Calculations on non-crystalline Ru$_{80}$N$_{20}$ (formed by rapid cooling of the melt) with PBEsol (remark: a learned potential made the glass) yield a shortest distance from N to the nearest N of 2.42 Å, a shortest distance from N to the nearest Ru of 1.90 Å and a shortest distance from Ru to the nearest Ru of 2.38 Å.